Within DFT-r2SCAN, Ta at the Te position (Ta$_\text{Te}$) in hexagonal TeO$_3$ (P6$_3$22, hexagonal) (1 in 12) is found to have a unit-cell edge length a of 4.789 Å, a unit-cell parameter c of 4.471 Å, a mean dopant-site bond length (CN = 6) of 1.966 Å and a relative change in volume per atom of 1.330 %. Cu at the Zn position (Cu$_\text{Zn}$) in ilmenite-type ZnGeO$_3$ (R$\bar{3}$, rhombohedral) (1 in 8) was studied in DFT-r2SCAN, where its unit-cell edge length a equals 4.973 Å, its unit-cell parameter c equals 13.86 Å, its mean dopant-site bond length (CN = 3) equals 2.018 Å and its relative change in volume per atom equals -0.116 %. monoclinic RhRu$_6$ (C2/m, monoclinic) was studied in DFT-r2SCAN, where its unit-cell edge length a equals 4.637 Å, its lattice constant b equals 2.675 Å, its unit-cell parameter c equals 15.40 Å, its mass per unit volume equals 12.40 g cm⁻³, its ⟨d$_{NN}$⟩ equals 2.660 Å and its mean interatomic distance between rhodium and its 12 nearest neighbouring atoms equals 2.690 Å. Pd at the Ni position (Pd$_\text{Ni}$) in hexagonal TaNi (P6$_3$/mmc, hexagonal) (1 in 18) was studied in DFT-r2SCAN, where its unit-cell edge length a equals 4.956 Å, its unit-cell parameter c equals 8.005 Å, its mean dopant-site bond length (CN = 12) equals 2.725 Å and its relative change in volume per atom equals 0.975 %. Within DFT-r2SCAN, rhombohedral Mg$_4$RhPd$_2$Au (R$\bar{3}$m, rhombohedral) is found to have a unit-cell edge length a of 4.469 Å and a unit-cell parameter c of 21.92 Å. orthorhombic Ba$_2$F$_5$ (Ibam, orthorhombic) was studied in DFT-r2SCAN, where its unit-cell edge length a equals 6.948 Å, its lattice constant b equals 13.71 Å and its unit-cell parameter c equals 4.946 Å. tetragonal BaNiZnAs$_2$ (I$\bar{4}$m2, tetragonal) was studied in DFT-PBEsol, where its unit-cell edge length a equals 4.084 Å, its unit-cell parameter c equals 12.17 Å, its mass per unit volume equals 6.726 g cm⁻³, its ⟨d$_{NN}$⟩ equals 2.625 Å and its separation of the closest pair of atoms equals 2.443 Å. Ga substituting for Zn (site 3 of 3) in MgCu4Zn3 (P4/mmm) (1 in 12) was studied in DFT-r2SCAN, where its unit-cell edge length a equals 4.146 Å, its unit-cell parameter c equals 6.072 Å, its mean dopant-site bond length (CN = 8) equals 2.518 Å and its relative change in volume per atom equals 0.238 %. Measurements on LuPtSn (P-62m) find a = 7.382, c = 3.902 Å (Fe2P type). Within DFT-r2SCAN, hexagonal LuPtSn (P$\bar{6}$2m, hexagonal) is found to have a unit-cell edge length a of 7.402 Å, a unit-cell parameter c of 3.944 Å, a mass per unit volume of 13.01 g cm⁻³, a ⟨d$_{NN}$⟩ of 2.839 Å and a separation of the closest pair of atoms of 2.763 Å. Within DFT-HSE06, Br at the Cl position (Br$_\text{Cl}$) (site 2 of 2) in rhombohedral KInCl$_3$ (R3, rhombohedral) (16.7% Br) is found to have a unit-cell edge length a of 7.635 Å, a unit-cell parameter c of 19.86 Å, a mean dopant–nearest-neighbour distance of 2.730 Å and a relative change in volume per atom of 2.538 %. tetragonal VWPd (P4/nmm, tetragonal) was studied in DFT-PBEsol, where its unit-cell edge length a equals 2.953 Å, its unit-cell parameter c equals 9.927 Å, its mass per unit volume equals 13.09 g cm⁻³, its ⟨d$_{NN}$⟩ equals 2.610 Å, its mean interatomic distance between vanadium and its 8 nearest neighbouring atoms equals 2.576 Å and its mean interatomic distance between tungsten and its 8 nearest neighbouring atoms equals 2.666 Å. Within DFT-PBEsol, Mg substituting for Mn (next to 4 Ge and 4 Mn) in inverse Heusler Mn2CoGe (F-43m) (1 in 16) (remark: doubtful) is found to have a unit-cell edge length a of 5.684 Å, a mean dopant-site bond length (CN = 8) of 2.539 Å and a relative change in volume per atom of 1.965 %. Within DFT-r2SCAN, Sc at the Y position (Sc$_\text{Y}$) (site 1 of 2) in tetragonal LaY$_4$In$_5$ (P4/mmm, tetragonal) (1 in 16) is found to have a unit-cell edge length a of 3.759 Å, a unit-cell parameter c of 19.18 Å, a mean dopant-site bond length (CN = 8) of 3.135 Å and a relative change in volume per atom of -0.820 %. Within DFT-r2SCAN, hexagonal Zr$_6$CuGa$_2$ (P$\bar{6}$2m, hexagonal) is found to have a unit-cell edge length a of 7.817 Å, a unit-cell parameter c of 3.439 Å, a mass per unit volume of 6.847 g cm⁻³, a ⟨d$_{NN}$⟩ of 2.816 Å and a mean interatomic distance between gallium and its 9 nearest neighbouring atoms of 2.934 Å. tetragonal BaCa$_3$Se$_4$ (P4/mmm, tetragonal) was studied in DFT-r2SCAN, where its unit-cell edge length a equals 4.371 Å and its unit-cell parameter c equals 12.23 Å. Within DFT-r2SCAN, orthorhombic BaMgCuSe$_3$ (Cmcm, orthorhombic) is found to have a unit-cell edge length a of 4.113 Å, a lattice constant b of 13.57 Å and a unit-cell parameter c of 10.41 Å. Within DFT-r2SCAN, SrIr2GaSn (Cmme) is found to have a unit-cell edge length a of 6.250 Å, a lattice constant b of 6.252 Å and a unit-cell parameter c of 10.58 Å. Ru at the Fe position (Ru$_\text{Fe}$) in hexagonal Ta$_3$FeS$_6$ (P6$_3$22, hexagonal) (1 in 4) was studied in DFT-PBEsol, where its unit-cell edge length a equals 5.669 Å, its unit-cell parameter c equals 11.53 Å, its mean dopant-site bond length (CN = 6) equals 2.356 Å and its relative change in volume per atom equals 1.111 %. Within DFT-r2SCAN, Al at the In position (Al$_\text{In}$) (site 4 of 4) in orthorhombic In$_6$P$_5$As (Pmm2, orthorhombic) (1 in 12) is found to have a unit-cell edge length a of 4.177 Å, a lattice constant b of 12.52 Å, a unit-cell parameter c of 5.897 Å, a mean dopant-site bond length (CN = 4) of 2.431 Å and a relative change in volume per atom of -1.877 %. Within DFT-HSE06, monoclinic HgZnSSe (Pm, monoclinic) is found to have a unit-cell edge length a of 6.691 Å, a lattice constant b of 4.081 Å and a unit-cell parameter c of 7.151 Å. Within DFT-r2SCAN, tetragonal Hf$_4$CuSi (P4/mcc, tetragonal) is found to have a unit-cell edge length a of 6.554 Å and a unit-cell parameter c of 5.175 Å. Cl at the I position (Cl$_\text{I}$) in triclinic Cu$_2$HgBr$_3$I (P1, triclinic) (1 in 5) was studied in DFT-r2SCAN, where its unit-cell edge length a equals 5.947 Å, its lattice constant b equals 5.937 Å, its unit-cell parameter c equals 7.007 Å, its mean dopant-site bond length (CN = 3) equals 2.405 Å and its relative change in volume per atom equals -1.727 %. Se substituting for Ge in Bi2Ge3O9 (P63/m) (1 in 6) was studied in DFT-HSE06, where its unit-cell edge length a equals 7.214 Å, its unit-cell parameter c equals 9.959 Å, its mean dopant-site bond length (CN = 4) equals 1.975 Å and its relative change in volume per atom equals 1.258 %. tetragonal SrMnPdAs$_2$ (I$\bar{4}$m2, tetragonal) was studied in DFT-PBEsol, where its unit-cell edge length a equals 4.165 Å, its unit-cell parameter c equals 11.25 Å, its mass per unit volume equals 6.788 g cm⁻³, its ⟨d$_{NN}$⟩ equals 2.647 Å and its separation of the closest pair of atoms equals 2.488 Å.